First-principles data

r²SCAN+rVV10 run on SiMe3(OEt) adsorbed on bare RuO2(110), associative (non-dissociative) adsorption at 0.85 nm⁻² (remark: this method missed its lab check; the slab's magnetism is unchecked; the slab's magnetism is probably much exaggerated) finished: E_ads (negative for stable adsorption) = -2.03 eV
r²SCAN+rVV10 run on Co2(CO)8 on clean Cu(111), associative (non-dissociative) adsorption at 1.14 nm⁻² (remark: this method missed its lab check; at best metastable, as a reacted form is lower in r2SCAN+rVV10) finished: E_ads (negative for stable adsorption) = -1.67 eV
ωB97M-V//r²SCAN+rVV10 run on SiH3(NMe2) adsorbed on Si(110), with one H on each top Si atom, associative (non-dissociative) adsorption at 0.80 nm⁻² (remark: not checked against measurements) finished: E_ads (negative for stable adsorption) = -0.44 eV
ωB97M-V//r²SCAN+rVV10 run on Mo(CO)6 adsorbed on a free monolayer of WSe2, coverage 0.66 per nm², intact (remark: not checked against measurements) finished: E_ads (negative for stable adsorption) = -0.44 eV
rev-vdW-DF2 run on SiF(CH3)3 adsorbed on Pt(111) (remark: this method missed its lab check) finished: adsorption energy (negative values indicate binding) = -0.47 eV, formation energy relative to CH4(g), SiH4(g), HF(g) and H2(g) = -1.18 eV
ωB97M-V//r²SCAN+rVV10 run on AlCl3 adsorbate on α-quartz SiO2(0001) with 9.7 F atoms nm⁻², associative (non-dissociative) adsorption at 0.70 nm⁻² (remark: not checked against measurements; counts from the monomer, though the vapour can be largely dimers) finished: E_ads (negative for stable adsorption) = -0.68 eV
HSE06-D3//r²SCAN+rVV10 run on adsorbed Si2Cl6 on a fluorinated monoclinic HfO2 (-111) surface carrying 18.3 F atoms per nm², associative (non-dissociative) adsorption at 0.76 nm⁻² (remark: not checked against measurements; the surface is metastable, as it has a lower form) finished: E_ads (negative for stable adsorption) = -0.73 eV
rev-vdW-DF2 run on HfCp(NMe2)3 adsorbed on W(110), with half a layer of O in threefold hollows (2×1), associative (non-dissociative) adsorption at 0.88 nm⁻² (remark: not checked against measurements; at best metastable, as a reacted form is lower in r2SCAN+rVV10) finished: E_ads (negative for stable adsorption) = -1.24 eV
rev-vdW-DF2 run on Si3H8_ad on the Si-terminated (112) facet of tetragonal MoSi2 in the presence of 16.9 preadsorbed silicon atoms per nm², A = 1.24 nm² (remark: this method missed its lab check on clean surfaces; the surface itself rearranges; the layer rearranges into a lower form than its reference; the layer has a lower arrangement that the search missed) finished: adsorption energy (negative values indicate binding) = -0.64 eV, adsorption energy relative to that on the clean surface (positive = destabilized) = -0.10 eV
rev-vdW-DF2 run on Ru(tmm)(CO)3 adsorbed on Ru(0001), tmm: trimethylenemethane (remark: this method missed its lab check; some starts fell apart, so it may be short-lived) finished: adsorption energy (negative values indicate binding) = -3.40 eV, energy of formation from Ru(s), CH4(g), H2O(g) and H2(g) = 6.87 eV
RPBE//rev-vdW-DF2 run on Al(C2H5)2(acac) adsorbed on Al-terminated θ-CuAl2(001), acac: acetylacetonate (remark: the same calculation in rev-vdW-DF2 missed its lab check) finished: adsorption energy (negative values indicate binding) = -0.19 eV, energy of formation from Al(s), CH4(g), H2O(g) and H2(g) = 7.53 eV
r²SCAN+rVV10//rev-vdW-DF2 run on adsorbed SiH3F on Ni/Si-terminated NiSi(111) (remark: the same calculation in rev-vdW-DF2 missed its lab check) finished: adsorption energy (negative values indicate binding) = -0.33 eV, ΔEf (vs. HF(g), SiH4(g), H2(g)) = -1.48 eV
r²SCAN+rVV10//rev-vdW-DF2 run on CH3CH2CH2CH3 adsorbed on the Rh(211) surface (remark: the same calculation in rev-vdW-DF2 missed its lab check; the slab's lower magnetic state isn't used) finished: adsorption energy (negative values indicate binding) = -0.82 eV, E_form using CH4 gas and H2 gas as references = 1.39 eV
rev-vdW-DF2 run on CO surface species on a RuAl(100) slab with aluminum termination (remark: this method missed its lab check) finished: adsorption energy (negative values indicate binding) = -0.86 eV, ΔEf (vs. CH4(g), H2O(g), H2(g)) = 1.89 eV
r²SCAN+rVV10//rev-vdW-DF2 run on adsorbed RhH(PF3)4 on Al/Rh-terminated RhAl(110) (remark: the same calculation in rev-vdW-DF2 missed its lab check) finished: adsorption energy (negative values indicate binding) = -0.72 eV, energy of formation from Rh(s), HF(g), PH3(g) and H2(g) = -9.08 eV
ωB97M-V//r²SCAN+rVV10 run on HfCl4 on GaN(0001) with 0.75 Cl per top Ga atom, associative (non-dissociative) adsorption at 0.95 nm⁻² (remark: not checked against measurements; the slab has an unscreened polarization field; a bond of the surface opens) finished: E_ads (negative for stable adsorption) = -0.62 eV
r²SCAN+rVV10 run on hydroxylated monoclinic ZrO2(-111) with 4.5 bridging OH per nm² and atomic S adsorbed, surface coverage 0.75 /nm² (remark: not checked against measurements) finished: E_ads (negative for stable adsorption) = -2.42 eV
ωB97M-V//r²SCAN+rVV10 run on C2H4/β-Si3N4(0001) with 6.0 OH and 6.0 NH per nm², associative (non-dissociative) adsorption at 0.67 nm⁻² (remark: not checked against measurements; the surface is metastable, as it has a lower form) finished: E_ads (negative for stable adsorption) = -0.30 eV
vdW-DF2 run on benzene adsorbed on bare TiN(100), associative (non-dissociative) adsorption at 0.86 nm⁻² (remark: the same calculation in r2SCAN+rVV10 missed its lab check) finished: E_ads (negative for stable adsorption) = -0.52 eV
RPBE-D3//r²SCAN+rVV10 run on SF6 adsorbed on the clean InP(110) surface, associative (non-dissociative) adsorption at 0.68 nm⁻² (remark: the same calculation in r2SCAN+rVV10 missed its lab check; at best metastable, as a reacted form is lower in r2SCAN+rVV10) finished: E_ads (negative for stable adsorption) = -0.19 eV
rev-vdW-DF2 run on Mo(CO)6 adsorbed on Mo(110) precovered with 11.4 O per nm², 1.75 nm² cell (remark: this method missed its lab check on clean surfaces; the layer rearranges into a higher form than its reference, and a lower one may exist; the layer has a lower arrangement that the search missed) finished: adsorption energy (negative values indicate binding) = -1.23 eV, adsorption energy relative to that on the clean surface (positive = destabilized) = 3.46 eV
rev-vdW-DF2 run on surface-bound Al(N(CH3)2)I2 on Al3Sc (111), Al/Sc-terminated (remark: this method missed its lab check) finished: adsorption energy (negative values indicate binding) = -2.39 eV, formation energy w.r.t. Al(s) + CH4(g) + NH3(g) + HI(g) + H2(g) = -2.71 eV
RPBE-D3//r²SCAN+rVV10 run on OH on the bare (111) surface of bixbyite Y2O3, associative (non-dissociative) adsorption at 0.52 nm⁻² (remark: not checked against measurements) finished: E_ads (negative for stable adsorption) = -2.31 eV
RPBE run on atomic O adsorbed on bare β-Mo2N(001), coverage 0.69 per nm² (remark: the same calculation in r2SCAN+rVV10 missed its lab check; the surface is metastable, as it has a lower form) finished: E_ads (negative for stable adsorption) = -5.65 eV, adsorption energy per half O2 molecule consumed, free O2 as reference = -2.75 eV